r²SCAN+SOC gives ThRh2Si2(100) [I4/mmm, tetragonal] (6.1 Å film) a N(E) within ~0.2 eV of EF of 0.728 states/eV per atom. AM05 gives dhcp Co(0001) (9.9 Å film) a N(E) within ~0.2 eV of EF of 0.964 states/eV per atom, a DOS spin polarization near EF of -64.68 % and a largest single-site spin moment (m_max) of 1.648 μ_B. DFT (PBE) predicts that the (110) surface of SiGeC2 [P4/mmm] (4.2 Å film) has a vacuum work function of 4.57 eV. DFT (PBE) predicts that the (001) surface of rock-salt InN [Fm-3m] (9.3 Å film) (remark: doubtful) has a N(E) within ~0.2 eV of EF of 0.059 states/eV per atom. DFT (PBE) predicts that a substitutional Si impurity at the Al site (site 6 of 7) in Al7As4Sb3 [R3m, rhombohedral] (1 in 21) (remark: doubtful) has a net spin magnetic moment per cell of 0.369 μ_B and a largest single-site spin moment (m_max) of 0.082 μ_B. DFT (r2SCAN) gives a sheet of ZrSeTe [P3m1] (1 layer) a N(E) within ~0.2 eV of EF of 0.192 states/eV per atom. DFT (PBEsol) predicts that TiIrSi2(001) [P21/m, monoclinic] (12.0 Å film) has a vacuum work function of 4.94 eV. PBE+D3(BJ) predicts that IrTe2 [P-3m1] has a unit-cell edge length a of 3.939 angstrom and a lattice constant c of 5.290 angstrom. In the lab, IrTe2 (P-3m1) shows a = 3.93, c = 5.393 Å (CdI2 type). revPBE+D3(BJ) gives a neutral Sn interstitial in SnMgO2 [P21/m, monoclinic] (32-atom cell, from the pure elements) (remark: doubtful: it includes the strain energy of another functional's geometry) a formation energy of 1.60 eV. DFT (PBEsol) gives a sheet of In3Al2GaSe6 a frequency of the highest optical mode at Γ in the computed cell of 364.7 1/cm. SevenNet-0 (machine-learned potential) gives a substitutional Sr impurity at the Li site in LiZnSb [Pmmn, orthorhombic] (under +0.5% of biaxial strain in the (100) plane, 1 in 8) a substitution energy of -0.76 eV. DFT (r2SCAN) gives ScAlO3(11-20) [R3c, rhombohedral] (10.1 Å film) a calculated band gap Eg of 4.43 eV. DFT (PBEsol) predicts that neutral interstitial Li in cotunnite-type SrH2 [Pnma, orthorhombic] (24-atom cell) (remark: doubtful: the moment doesn't fit the electron count, so bands are partly filled on this k-mesh) has a net spin magnetic moment per cell of 0.705 μ_B and a largest single-site spin moment (m_max) of 0.034 μ_B. DFT (PBEsol) gives In2NP(11-20) [P3m1, trigonal] (7.6 Å film) a surface energy per unit area of 0.47 J/m2. DFT (PBE) predicts that the (110) surface of NiSi2 [Fm-3m] (7.6 Å film) has a vacuum work function of 4.49 eV. When NiSi2 (Fm-3m) is measured, the work function is 5.03 eV. PBE+D3(BJ) gives In2TeSe [R3m, rhombohedral] a unit-cell edge length a of 4.204 angstrom and a lattice constant c of 25.35 angstrom. DFT (PBE) gives CaMgF4(010) [Cmmm, orthorhombic] (10.7 Å film) an E_vac − E_VBM of 7.98 eV. PBE+U gives CoNiBr4 [C2/m, monoclinic] a largest single-site spin moment (m_max) of 2.591 μ_B. DFT (PBEsol) predicts that a neutral C interstitial in ZrTa5C6 [P-3m1, trigonal] (36-atom cell) has a N(E) within ~0.4 eV of EF of 0.305 states/eV per atom. DFT (PBEsol) gives the (100) surface of LaRhSi3 [I4mm] (10.6 Å film) a surface energy per unit area of 1.34 J/m2. DFT (PBEsol) gives Al4AsP3 [P-43m, cubic] a directional harmonic mean hole mass ⟨1/mh*⟩⁻¹ of 0.312 m₀, a modulus of rigidity (Hill average) of 44.07 GPa, an isotropic Young's modulus in the Voigt–Reuss–Hill (VRH) scheme of 112.3 GPa, a frequency of the highest optical mode at Γ in the computed cell of 423.2 1/cm, an energy relative to the composition-weighted average of AlP and AlAs in their F-43m forms of 4.965 meV atom⁻¹ and an isotropic Poisson ratio (VRH) of 0.275. DFT (PBEsol) gives the (11-20) surface of RuIr [P-6m2] (9.5 Å film) a mean nearest-neighbor separation of 2.587 angstrom, a geometric slab thickness excluding atomic radii of 7.877 angstrom and a separation of the closest pair of atoms of 2.561 angstrom. PET-OMat-S (machine-learned potential) predicts that Ti4AlSi4Ge3 [C2, monoclinic] has a formation energy per atom of -0.45 eV atom⁻¹. DFT (LDA) gives a neutral vacancy on the Sc sublattice in ScRuP [P-62m, hexagonal] (27-atom cell, from the pure elements) (remark: doubtful: it includes the strain energy of another functional's geometry) a formation energy of 4.08 eV. PBE+D3(BJ) predicts that ZrSSe [P3m1, trigonal] has a calculated lowest direct bandgap of 1.207 eV. DFT (PBEsol) predicts that a neutral Ge vacancy in GeSiO4 [P-421m] (24-atom cell, from the pure elements) has a formation energy of 11.09 eV. PBE+U predicts that a sheet of CrOBr has an E_vac − E_VBM of 6.11 eV. DFT (r2SCAN) gives NbReSi [P-62m, hexagonal] a N(E) within ~0.2 eV of EF of 0.637 states/eV per atom. PBE+D3(BJ) predicts that alpha-Al(110) (9.9 Å film) has a vacuum work function of 3.96 eV. Experimentally, it has a work function of 4.28 eV (fcc, (110) face). SevenNet-0 (machine-learned potential) predicts that a substitutional B impurity at the C site in zinc blende GeC (1 in 16) has a substitution energy of 0.23 eV. DFT (PBE) predicts that a substitutional Mg impurity at the In site (next to 1 P and 3 Sb) in In3PSb2 [P3m1, trigonal] (1 in 12) has a substitution energy of -0.08 eV. DFT (LDA) predicts that a sheet of Ge4Se3Te [Cmc21, orthorhombic] (2 layers) (remark: doubtful) has an E_vac − E_VBM of 4.59 eV.